First-principles data

Within DFT-PBEsol, Mn substituting for Al at the coincidence θ-CuAl2–TaN interface (Al-terminated CuAl2(001), Ta-terminated WC-type TaN(0001)) (interfacial solute density of one atom per 1.08 nm², 3:15 surface cells in coincidence at 15°, TaN side strained by 0.1% and -3.7%) (remark: not checked against measurements; an idealized interface, with no sites tried inside the TaN) is found to have a segregation energy at the most stable site, relative to a substitutional site in bulk CuAl2 (negative = favorable segregation) of -0.43 eV.
Within r2SCAN+rVV10, Mg substituting for Cu at the coincidence interface of Al-terminated θ-CuAl2(001) with two sheets of graphene (one solute per 1.08 nm² of interface, 3:20 surface-cell match, rotation angle 15°, graphene under 3.5% and -0.4% in-plane strain) (remark: not checked against measurements; an idealized interface, with no sites tried inside the graphene; the solute relaxes over 1 Å off that site) is found to have a segregation energy at the most stable site, relative to a substitutional site in bulk CuAl2 (negative = favorable segregation) of -0.34 eV.
Si substituting for Al at the coincidence interface of Al-terminated θ-CuAl2(001) with Ti(0001) (one impurity atom per 1.08 nm², near-coincidence match of 3:15 surface cells, in-plane rotation 15°, misfit accommodated by straining the titanium 0.1% and -3.6%) was studied in DFT-PBEsol (remark: not checked against measurements; an idealized interface, with no sites tried inside the Ti; the partner has distorted; may depend strongly on the coverage; the interface was relaxed in a higher electronic state; the solute relaxes over 1 Å off that site), where its segregation energy at the most stable site, relative to a substitutional site in bulk CuAl2 (negative = favorable segregation) equals -0.63 eV.
Within DFT-r2SCAN, Zn substituted for Al at the (211) twin boundary of θ-phase CuAl2 (areal solute density 1/0.74 nm⁻²) (remark: not checked against measurements) is found to have a segregation energy at the most stable site, relative to a substitutional site in bulk CuAl2 (negative = favorable segregation) of -0.23 eV.